Formula	Symmetry	System	Method	Remark	Result
alpha-Al2O3	-	platinum incorporated on the aluminum sublattice, 1×10²⁰ cm⁻³ defects in the -3 charge state, Pt displaced from the lattice site on relaxation, without phonon–carrier scattering	r2SCAN + T-matrix and Boltzmann transport	this method missed its lab check on dopants that give free carriers	mean phonon-defect scattering rate at 2 THz (mass perturbation only) 5.0 ns⁻¹; mean phonon-defect scattering rate at 3 THz (mass perturbation only) 91 ns⁻¹; mean phonon-defect scattering rate at 4 THz (mass perturbation only) 570 ns⁻¹; mean phonon-defect scattering rate at 6 THz (mass perturbation only) 82 ns⁻¹; mean phonon-defect scattering rate at 8 THz (mass perturbation only) 69 ns⁻¹; mean phonon-defect scattering rate at 12 THz (mass perturbation only) 43 ns⁻¹
GaInO4Zn	R3m, no. 160	selenium incorporated on the oxygen sublattice, ordered structure, O site coordinated by 1 Ga and 3 Zn, neutral charge state, defect concentration 1×10²⁰ cm⁻³	r2SCAN + T-matrix and Boltzmann transport	this method missed its lab check; the real, disordered material conducts heat much less well	mean phonon-defect scattering rate at 1.5 THz (mass perturbation only) 0.54 ns⁻¹
4H-SiC	P63mc	Cd on Si's site, 4H polytype, hexagonal (h) Si site, charge +1, 3 unpaired electrons, no free-carrier scattering, 1e20 defects/cm³	PBEsol (partly with r2SCAN force constants) + T-matrix and Boltzmann transport	the same calculation in r2SCAN missed its lab check on dopants that give free carriers; leaves out scattering by the defect's spin or reorientation; from a small supercell, whose images affect the defect strongly; sensitive to a small gap between the defect's levels	mean phonon-defect scattering rate at 2 THz (mass perturbation only) 0.97 ns⁻¹; mean phonon-defect scattering rate at 3 THz (mass perturbation only) 7.7 ns⁻¹; mean phonon-defect scattering rate at 4 THz (mass perturbation only) 56 ns⁻¹; mean phonon-defect scattering rate at 6 THz (mass perturbation only) 270 ns⁻¹; mean phonon-defect scattering rate at 8 THz (mass perturbation only) 72 ns⁻¹; mean phonon-defect scattering rate at 12 THz (mass perturbation only) 61 ns⁻¹
AsGa	-	iridium incorporated on the gallium sublattice, 1 × 10²⁰ cm⁻³ defects in the +1 charge state, 1 unpaired electron each, excluding scattering by free carriers	HSE06 (partly with r2SCAN force constants) + T-matrix and Boltzmann transport	the same calculation in r2SCAN missed its lab check on dopants that give free carriers; leaves out scattering by the defect's spin or reorientation; rough, as its electronic state depends on the k-points	mean phonon-defect scattering rate at 0.5 THz (mass perturbation only) 0.035 ns⁻¹; mean phonon-defect scattering rate at 1 THz (mass perturbation only) 0.93 ns⁻¹; mean phonon-defect scattering rate at 1.5 THz (mass perturbation only) 17 ns⁻¹; mean phonon-defect scattering rate at 2 THz (mass perturbation only) 68 ns⁻¹; mean phonon-defect scattering rate at 3 THz (mass perturbation only) 24 ns⁻¹; mean phonon-defect scattering rate at 4 THz (mass perturbation only) 7.6 ns⁻¹